TaMo<sub>2</sub>CrO<sub>6</sub> [R3]
functional: DFT (r2SCAN)
remark: doubtful
magnetic moment per atom: 0.10 μB/atom

TiNbCo<sub>6</sub> [P4/mmm]
functional: PBEsol+SOC
magnetic moment per atom: 0.69 μB/atom

YbNi<sub>4</sub>Zn [F-43m]
functional: DFT (PBEsol)
remark: doubtful
magnetic moment per atom: 0.08 μB/atom

TiVGe [P-62m]
functional: DFT (r2SCAN)
magnetic moment per atom: 0.48 μB/atom

ScCo2Sn [Fm-3m], at 5 GPa
functional: DFT (LDA)
magnetic moment per atom: 0.25 μB/atom
lab value: ScCo2Sn (Fm-3m) at ambient pressure: saturation moment per atom = 0.255 μB (at 4.2 or 5 K)

Hf4CoMg [P4/mmm]
functional: DFT (PBEsol)
magnetic moment per atom: 0.05 μB/atom

NbVIr<sub>2</sub>O<sub>8</sub> [Immm]
functional: PBEsol+U
magnetic moment per atom: 0.08 μB/atom

Pt<sub>7</sub>Ni [Fm-3m], +2% biaxial strain in (001), no Poisson relaxation
functional: DFT (PBEsol)
remark: doubtful
magnetic moment per atom: 0.25 μB/atom

Ti<sub>3</sub>Cu<sub>4</sub> [I4/mmm], uniaxial strain ε = -0.5% along [001]
functional: hybrid DFT (HSE06)
magnetic moment per atom: 0.09 μB/atom

SrCuCl<sub>4</sub> [I4/mcm]
functional: HSEsol
remark: not the ground state
magnetic moment per atom: 0.17 μB/atom

CoPdAgIn [Pmmm], +1.5% shear, axes [001] and [010]
functional: v2-sregTM
magnetic moment per atom: 0.40 μB/atom

LaMnSi [P4/nmm]
functional: rSCAN
magnetic moment per atom: 0.66 μB/atom
lab value: saturation moment per atom = 0.08 μB (PbFCl type)

Na<sub>2</sub>AuCoO<sub>4</sub> [Cm], biaxially strained by -0.75% in the (100) plane
functional: WC
magnetic moment per atom: 0.00 μB/atom

1T-VSe2 [P-3m1], +3% shear strain between [1-100] and [11-20]
functional: HISS
remark: doubtful: the cells may be in different spin or electronic states, so their differences needn't come from the stated change
magnetic moment per atom: 0.36 μB/atom

VGaF6 [R-3], +2.25% biaxial strain in the (0001) plane
functional: TM
magnetic moment per atom: 0.25 μB/atom

MnCoAl<sub>4</sub> [P4/mmm]
functional: PBEsol+SOC
magnetic moment per atom: 0.23 μB/atom

YTiPdCu [F-43m]
functional: MS1
magnetic moment per atom: 0.18 μB/atom

Mn2Bi [P4/nmm]
functional: hybrid DFT (HSE06)
remark: not the ground state
magnetic moment per atom: 2.96 μB/atom

Ag<sub>2</sub>CdVTe<sub>4</sub> [I-42m]
functional: DFT (r2SCAN)
magnetic moment per atom: 0.13 μB/atom

V<sub>2</sub>Co<sub>3</sub>Al [P4/mmm]
functional: DFT (PBEsol)
magnetic moment per atom: 0.64 μB/atom

VSi<sub>2</sub>I<sub>6</sub> [C2/m]
functional: DFT (LDA)
magnetic moment per atom: 0.33 μB/atom

Fe<sub>2</sub>Co [Fd-3m]
functional: DFT (PBEsol)
remark: doubtful
magnetic moment per atom: 1.76 μB/atom

FeN<sub>2</sub> (iron dinitride) [Pnnm], lattice parameters set to RuN<sub>2</sub> values
functional: hybrid DFT (HSE06)
magnetic moment per atom: 1.21 μB/atom

B2 NiMn [Pm-3m], +1.6% uniaxial strain along [110]
functional: DFT (LDA)
magnetic moment per atom: 2.16 μB/atom